Calculated properties

Al5GaP5As [Cm], (001) biaxial strain, ε = -2% | SCAN+rVV10 | calculated band gap 1.44 eV
Zr3RuZn2 [P4/mmm] | HSE06 | calculated band gap 0.00 eV